CoLa$_{2}$Sn$_{2}$ (C2/m)
functional: r2SCAN
volume: 27.5 A^3/atom

Ga$_{5}$Ir$_{2}$Sr$_{5}$ (C2/m)
functional: r2SCAN
volume: 27.6 A^3/atom

Rh3Ir5 (P4/mmm)
functional: r2SCAN
volume: 14.0 A^3/atom

Ni(SO4)2 (R3)
functional: r2SCAN+U
volume: 13.8 A^3/atom

FeGaMnPt (Imm2)
functional: r2SCAN
volume: 13.9 A^3/atom

La$_{5}$Sn (Cmmm)
functional: r2SCAN
volume: 34.1 A^3/atom

Cr$_{2}$K$_{2}$S$_{6}$Sn (C2/m)
functional: r2SCAN
volume: 23.0 A^3/atom

InPd$_{5}$Te (P4/mmm)
functional: r2SCAN
volume: 17.5 A^3/atom

Br$_{2}$Cl$_{4}$Tl$_{2}$V (Immm)
functional: r2SCAN+U+rVV10
volume: 26.5 A^3/atom

Sr2YbIrO6 (P21/c)
functional: r2SCAN
volume: 13.5 A^3/atom

CuInRhSr (R3m)
functional: r2SCAN
volume: 23.5 A^3/atom

S$_{6}$Sr$_{2}$Tl$_{3}$U (C2/m)
functional: r2SCAN+rVV10
volume: 27.8 A^3/atom